compound, symmetry, case, method, remark, result
non-crystalline SiO2 carrying 4.1 Si-CH3 terminations per nm² of surface, -, "O atom (in C11H20O2; bonded to H and C; donating an H bond to O) of reacted 2,2,6,6-tetramethyl-3,5-heptanedione (enol) (turned into C12H23O2 (with CH3 from the slab, on Si)), adsorbed at an areal density of 0.34/nm²", r2SCAN on r2SCAN+rVV10 geometries, "one small patch, and a learned potential made the glass; other products may be lower", "ground-state Bader charge of O -1.27 e; Bader charge on O in the core-hole state, including the charge of the hole -0.80 e; Bader electron gain ΔN of the adsorbate in response to core ionization (overestimates the transferred charge) 0.15"
"hydroxylated monoclinic HfO2(-111) surface (2.3 terminal OH/nm², 2.3 bridging OH/nm²)", -, "surface O atom (bonded to 2 Hf, and to Hf of the adsorbate; 0.6 Å below the adsorbate-free surface's top heavy atom) beside the adsorbed product of the step O-H* + (O)2Hf(NMe2)2* → (O)3Hf(NMe2)* + HNMe2 (earlier: Hf(NMe2)4 binds at O-H and loses NMe2 as HNMe2, then the grafted group loses NMe2 as HNMe2 to another O-H), adsorbed at an areal density of 0.76/nm²", r2SCAN on r2SCAN+rVV10 geometries, the product may have lower forms, "ground-state Bader charge of O -1.32 e; Bader charge on O in the core-hole state, including the charge of the hole -0.79 e"
alpha-Al2O3, R-3c, "aluminum–oxygen divacancy (V(Al)–V(O)), charge -1, atom: O with 3 Al at 1.74 to 1.84 Å, 2.0 Å from the defect", r2SCAN, -, ground-state Bader charge of O -1.64 e; change in O Bader charge relative to the perfect crystal 0.03 e
InGaZnO4, P2/m, "Al on Ga's site next to a vacancy of O, Ga and Zn ordered in rows, charge 0, on the O site with 2 Ga at 1.88 to 2.15 Å and 2 Zn at 1.97 Å", r2SCAN, the vacancy's electrons may be shared out unevenly, Bader effective charge of an individual O atom at a distance of 1.8 Å from the defect center -1.46 e; q_Bader(O) averaged over 2 atoms 1.9 Å from the defect center -1.45 e; Bader effective charge of an individual Ga atom at a distance of 2.2 Å from the defect center 1.30 e; q_Bader(Zn) averaged over 2 atoms 2.3 Å from the defect center 1.02 e; Bader effective charge of an individual O atom at a distance of 3.0 Å from the defect center -1.45 e; q_Bader(Ga) averaged over 2 atoms 3.4 Å from the defect center 1.92 e
rutile SnO2, -, "aluminum–niobium defect pair (Al(Sn)–Nb(Sn)), charge 0, atom: O with 1 Nb at 1.93 Å, 1 Al at 2.09 Å and 1 Sn at 2.11 Å, 1.9 Å from the defect", r2SCAN, -, ground-state Bader charge of O -1.28 e; change in O Bader charge relative to the perfect crystal 0.01 e
HfZrO4, Pc, "fluorine–vacancy defect pair (F(O)–V(Hf)), polar orthorhombic phase, alternating Hf/Zr (001) layers, charge state -3, O site coordinated by 2 Hf (2.04–2.13 Å) and 1 Zr (2.17 Å)", r2SCAN, -, "q_Bader(O) averaged over 3 atoms 3.1 Å from the defect center -1.31 e; Bader effective charge of an individual O atom at a distance of 3.3 Å from the defect center -1.34 e; net Bader charge of one oxygen atom located 3.4 Å from the center of the defect, for the lower-valued of 2 kinds of site there -1.33 e; q_Bader(O) for one atom 3.4 Å from the defect center (higher of 2 distinct values at this distance) -1.27 e; Bader effective charge of an individual Zr atom at a distance of 3.4 Å from the defect center 2.63 e; Bader effective charge of an individual O atom at a distance of 3.5 Å from the defect center -1.35 e"
baddeleyite (ZrO2), -, "substitutional bismuth on the zirconium site (Bi(Zr)), charge -1, atom: O with 3 Zr at 2.13 to 2.22 Å and 1 Bi at 2.42 Å, 2.4 Å from the defect", r2SCAN, -, ground-state Bader charge of O -1.34 e; change in O Bader charge relative to the perfect crystal 0.02 e
β-Ga2O3, C2/m, "S on O's site, charge +2, on the O site with 3 Ga at 1.84 to 1.94 Å", r2SCAN, -, "Bader effective charge of an individual O atom at a distance of 2.9 Å from the defect center -1.29 e; q_Bader(O) averaged over 3 atoms 3.0 Å from the defect center -1.29 e; net Bader charge of one gallium atom located 3.1 Å from the center of the defect, for the lower-valued of 2 kinds of site there 1.92 e; q_Bader(Ga) for one atom 3.1 Å from the defect center (higher of 2 distinct values at this distance) 2.00 e; Bader effective charge of an individual O atom at a distance of 3.1 Å from the defect center -1.28 e; Bader effective charge of an individual O atom at a distance of 3.2 Å from the defect center -1.28 e"